We ran r²SCAN+rVV10 on TiSi2-type titanium digermanide (0 1 0) and found that its E_surf is 1.57 J/m^2.
We ran r²SCAN+D4 on rhombohedral As3Se4 (11-26) in R-3m and found that its E_surf is 0.09 J/m^2.
We ran r²SCAN+rVV10 on the (001) surface of In3AsSe6 in P-1 and found that its E_surf is 0.17 J/m^2.
When rhombohedral Zr3N2 (01-12) in R-3c is calculated with GGA-PBEsol, the E_surf is 2.12 J/m^2.
We ran r²SCAN+rVV10 on tetragonal TiTa4Nb4 (1 1 0) in I4/mmm and found that its E_surf is 2.56 J/m^2.
When trigonal Ti6O (11-21) in P-31m is calculated with r²SCAN, the E_surf is 2.26 J/m^2.
We ran r²SCAN on orthorhombic tricobalt boride (1 0 1) in Pnma and found that its E_surf is 2.61 J/m^2.
We ran r²SCAN on tetragonal Sc2MgGe2 (2 2 1) in P4/mbm and found that its E_surf is 1.33 J/m^2.
We ran r²SCAN on the (110) surface of ZrTe4 in P4/mcc and found that its E_surf is 0.12 J/m^2.
When hexagonal Er3CuGa2Al3 (20-21) in P-62m is calculated with r²SCAN, the E_surf is 1.46 J/m^2.
We ran r²SCAN on orthorhombic BaAg2Au3 (1 1 0) in Cmcm and found that its E_surf is 0.67 J/m^2.
When the (10-2) surface of BaZnGaF7 in P21/c is calculated with r²SCAN, the E_surf is 0.41 J/m^2.
We ran r²SCAN+rVV10 on the (113) surface of BaGa2Te2Se2 in Cccm and found that its E_surf is 0.43 J/m^2.
We ran r²SCAN on the (031) surface of TbDy2Pd in Pnma and found that its E_surf is 1.10 J/m^2.
When monoclinic Hf4NiGe4 (1 1 2) in C2/m (NM calculation) is calculated with r²SCAN, the E_surf is 1.49 J/m^2.
We ran r²SCAN on orthorhombic Sr3LaMn2O8 (0 0 1) in Amm2 and found that its E_surf is 0.81 J/m^2.